Simulation summary

We ran r²SCAN on Ba3Sr2Ca7 (P2/m) and found that its average QTAIM charge of Ba is 0.48 e and its average QTAIM charge of Sr is 0.12 e.
When CsNaB2Br8 (P-3) is calculated with r2SCAN+rVV10, the average QTAIM charge of Cs is 0.86 e, the average QTAIM charge of Na is 0.88 e, the average QTAIM charge of B is 1.52 e and the average QTAIM charge of Br is -0.60 e.
We ran r²SCAN on Y3MgAgAu2Al2 (Amm2) and found that its average QTAIM charge of Y is 1.69 e, its average QTAIM charge of Mg is 1.39 e, its average QTAIM charge of Ag is -2.45 e, its average QTAIM charge of Au is -2.47 e and its average QTAIM charge of Al is 0.46 e.
When HoCo5P3 (Pnma) is calculated with r²SCAN, the average QTAIM charge of Ho is 1.63 e, the average QTAIM charge of Co is 0.10 e and the average QTAIM charge of P is -0.71 e.